When the (110) surface of Ta3Mo [Fm-3m] (9.2 Å film) is calculated with HSE06, the density of states N(E) averaged over approximately E_F ± 0.2 eV is 0.721 states/eV per atom.
We ran HSE06 on the (10-10) surface of Pt5Al [P-62m] (16.6 Å film) and found that its density of states N(E) averaged over approximately E_F ± 0.2 eV is 0.621 states/eV per atom.